formula & theory & remark & result \\
\hline
single Mo atom on free-standing graphene with a C monovacancy & RPBE on r2SCAN+rVV10 geometries & not checked against measurements; leaving the opening costs more & penetration barrier through the sheet from the landing site 4.26 eV \\
one Ta adatom on free-standing monolayer 1H-MoS$_2$ with a pore made by emptying the three S columns around one ring & r2SCAN+rVV10 & not checked against measurements; leaving the opening costs more & penetration barrier through the sheet from the landing site 2.25 eV; through-plane migration barrier across the sheet from the deepest site 2.29 eV \\
single Ti atom on freestanding monolayer 1H-MoSe$_2$ with one Mo and its six coordinating Se atoms removed & r2SCAN+rVV10 & not checked against measurements; may not be converged; the empty opening is metastable; a trap on the path costs more to leave; leaving the opening costs more & penetration barrier through the sheet from the landing site 0.35 eV \\
one Mo atom on free-standing monolayer 1H-MoS2 with Nb in place of one Mo & HSE06+rVV10 on r2SCAN+rVV10 geometries & not checked against measurements; a trap on the path costs more to leave; assumes that the spin changes freely & penetration barrier through the sheet from the landing site 3.01 eV \\
one Pt atom on free-standing monolayer 1T-PtSe2 with one Pt vacancy & HSE06+rVV10 on r2SCAN+rVV10 geometries & not checked against measurements; a trap on the path costs more to leave; from below, a trap on the path costs more to leave; this method shows no barrier at that structure & penetration barrier from above, relative to the landing site -0.02 eV \\
single Ti adatom on free-standing pristine monolayer 1H-WSe$_2$ under 6% biaxial tensile strain & r2SCAN+rVV10 & not checked against measurements; may not be converged; a trap on the path costs more to leave; the highest hop lies on one face, not in the crossing; assumes that the spin changes freely & penetration barrier through the sheet from the landing site 0.51 eV \\
one Ni atom on free-standing monolayer graphene with a single C vacancy at 2% biaxial stretching & HSE06+rVV10 on r2SCAN+rVV10 geometries & not checked against measurements; leaving the opening costs more & penetration barrier through the sheet from the landing site 1.72 eV \\
single Al adatom on free-standing pristine graphene under 6% biaxial tensile strain & RPBE on r2SCAN+rVV10 geometries & not checked against measurements & penetration barrier through the sheet from the landing site 6.39 eV \\
single Sr atom on free-standing graphene with an O-doped divacancy (4 rim C atoms replaced by O) & RPBE on r2SCAN+rVV10 geometries & not checked against measurements; the highest hop lies on one face, not in the crossing & penetration barrier through the sheet from the landing site 1.72 eV \\
single Y atom on free-standing graphene with an N-doped divacancy (4 rim C atoms replaced by N) & r2SCAN+rVV10 & not checked against measurements; leaving the opening costs more & penetration barrier through the sheet from the landing site 2.43 eV \\
individual Au atom on a free-standing 1H-MoSe$_2$ membrane with a defect cut from its upper face by removing one Mo and three Se atoms bonded to it & rev-vdW-DF2 on r2SCAN+rVV10 geometries & not checked against measurements; a trap on the path costs more to leave; from below, a trap on the path costs more to leave; leaving the opening costs more & penetration barrier from above, relative to the landing site 0.23 eV; out-of-plane diffusion barrier across the sheet from the bottom side, from the landing site 0.09 eV \\
single C atom on free-standing single-layer 1H-WS$_2$ with a monovacancy in the upper S plane & r2SCAN+rVV10 & r2SCAN+rVV10 missed the one such barrier measured; bonds of the sheet break open; only between two bound sites, not for getting free & barrier to pass through the sheet from where it lands (from above) 5.20 eV; barrier to pass through the sheet from where it lands (from below) 0.95 eV \\
single Sb atom on free-standing graphene with an N-doped divacancy (4 rim C atoms replaced by N) & HSE06+rVV10 on r2SCAN+rVV10 geometries & not checked against measurements & penetration barrier through the sheet from the landing site 3.53 eV \\
one Rh atom on free-standing pristine graphene, at 2% biaxial tension & RPBE on r2SCAN+rVV10 geometries & not checked against measurements & penetration barrier through the sheet from the landing site 8.26 eV \\
isolated Pt atom on free-standing monolayer 1H-MoS$_2$ containing a tilt grain boundary of misorientation angle 21.8° made of 5- and 7-membered rings with S-S homoelemental bonds & HSE06+rVV10 on r2SCAN+rVV10 geometries & not checked against measurements; leaving the opening costs more & penetration barrier through the sheet from the landing site 1.07 eV; through-plane migration barrier across the sheet from the deepest site 2.13 eV \\
one Fe atom on free-standing monolayer 1H-MoTe2 with O in place of one Te of the upper face & r2SCAN+rVV10 & not checked against measurements; a trap on the path costs more to leave; from below, a trap on the path costs more to leave; assumes that the spin changes freely & penetration barrier from above, relative to the landing site 0.78 eV; out-of-plane diffusion barrier across the sheet from the bottom side, from the landing site 0.23 eV \\
single Bi adatom on freestanding graphene with a divacancy passivated by 4 H atoms, one per edge atom & r2SCAN+rVV10 & not checked against measurements & penetration barrier through the sheet from the landing site 3.80 eV \\
single Hf atom on free-standing monolayer 1H-MoS$_2$ with one S of the top layer substituted by O & RPBE on r2SCAN+rVV10 geometries & not checked against measurements; from below, a trap on the path costs more to leave; assumes that the spin changes freely & penetration barrier from above, relative to the landing site 3.10 eV; out-of-plane diffusion barrier across the sheet from the bottom side, from the landing site 1.67 eV \\
single Ga atom on freestanding 1H-phase TaS$_2$ monolayer with two S vacancies on opposite faces at nearest sites & rev-vdW-DF2 & not checked against measurements & penetration barrier through the sheet from the landing site 1.21 eV \\
single W atom on freestanding 1T-HfS$_2$ monolayer with one S vacancy in the top S layer & HSE06+rVV10 on r2SCAN+rVV10 geometries & not checked against measurements; assumes that the spin changes freely & penetration barrier from above, relative to the landing site 2.22 eV; out-of-plane diffusion barrier across the sheet from the bottom side, from the landing site 2.40 eV \\
single Pt atom on freestanding 1T-TiS$_2$ monolayer with one S vacancy in the top S layer & rev-vdW-DF2 on r2SCAN+rVV10 geometries & not checked against measurements & penetration barrier from above, relative to the landing site 1.82 eV; out-of-plane diffusion barrier across the sheet from the bottom side, from the landing site 1.37 eV \\
single Ag atom on suspended monolayer h-BN with a B monovacancy, 2% biaxial tension applied & rev-vdW-DF2 on r2SCAN+rVV10 geometries & not checked against measurements; assumes that the spin changes freely; leaving the opening costs more & penetration barrier through the sheet from the landing site 1.06 eV \\
single Pd atom on freestanding 1H-phase MoS$_2$ monolayer with two S vacancies on opposite faces at nearest sites & RPBE on r2SCAN+rVV10 geometries & not checked against measurements & penetration barrier through the sheet from the landing site 4.16 eV \\
single Sb atom on free-standing monolayer 1H-MoS$_2$ with one S of the top layer substituted by O & HSE06+rVV10 on r2SCAN+rVV10 geometries & not checked against measurements; assumes that the spin changes freely & penetration barrier from above, relative to the landing site 5.47 eV; out-of-plane diffusion barrier across the sheet from the bottom side, from the landing site 5.33 eV \\